* zinc carbodiimide (R$\bar{3}$m), electron carriers: HSE06+SOC maximum PF/τ at room temperature 11 ×10¹⁰ W/(m K² s), maximum PF/τ at 600 K 30 ×10¹⁰ W/(m K² s), maximum PF/τ at 900 K 55 ×10¹⁰ W/(m K² s)
* GeP$_4$SiZn$_2$ (I$\bar{4}$), electron carriers: r2SCAN+SOC maximum power factor divided by relaxation time at room temperature with a Seebeck coefficient magnitude of at least 100 μV/K 4.1 ×10¹⁰ W/(m K² s), maximum power factor divided by relaxation time at 600 K with a Seebeck coefficient magnitude of at least 100 μV/K 27 ×10¹⁰ W/(m K² s)
* Ag$_2$AsCuSe$_4$ (I$\bar{4}$), hole-type charge carriers: r2SCAN+SOC (remark: The undoped crystal's own electrons and holes change the coefficient by 10 μV/K or more up to 10¹⁹ per cm³ at 300 K, up to 10²⁰ at 600 K and up to 10²⁰ at 900 K, and the second set's often at heavier doping and lower temperature too. Those values, of which some even have their sign reversed, hang on the gap, and on giving electrons and holes the same relaxation time. r2SCAN can close a real gap. HSE06 gives these bands a gap of 0.41 eV) maximum PF/τ at room temperature 12 ×10¹⁰ W/(m K² s), maximum PF/τ at 600 K 37 ×10¹⁰ W/(m K² s), maximum PF/τ at 900 K 55 ×10¹⁰ W/(m K² s)
* chalcopyrite cadmium tin diphosphide, hole-type charge carriers: HSE06+SOC maximum power factor divided by relaxation time at room temperature with a Seebeck coefficient magnitude of at least 100 μV/K 11 ×10¹⁰ W/(m K² s)
* Li$_3$O$_6$SbZn$_2$ (C2/m), electron carriers: HSE06+SOC maximum PF/τ at room temperature 2.7 ×10¹⁰ W/(m K² s), maximum PF/τ at 600 K 7.5 ×10¹⁰ W/(m K² s), maximum PF/τ at 900 K 13 ×10¹⁰ W/(m K² s)
* γ-tristrontium tungstate, electron carriers: HSE06 maximum PF/τ at room temperature 7.7 ×10¹⁰ W/(m K² s), maximum PF/τ at 600 K 12 ×10¹⁰ W/(m K² s), maximum PF/τ at 900 K 11 ×10¹⁰ W/(m K² s)
* epsilon-molybdic anhydride, electron carriers: HSE06+SOC maximum PF/τ at room temperature 13 ×10¹⁰ W/(m K² s), maximum PF/τ at 600 K 31 ×10¹⁰ W/(m K² s), maximum PF/τ at 900 K 49 ×10¹⁰ W/(m K² s)
* Cl$_2$Cs$_2$H$_6$O$_6$Te (P2$_1$/c), electron carriers: r2SCAN+SOC maximum PF/τ at room temperature 3.6 ×10¹⁰ W/(m K² s), maximum PF/τ at 600 K 7.9 ×10¹⁰ W/(m K² s), maximum PF/τ at 900 K 9.8 ×10¹⁰ W/(m K² s)